Fe2Ge in Pbcm
functional: r2SCAN meta-GGA
formation energy from the elements: 0.0 eV atom⁻¹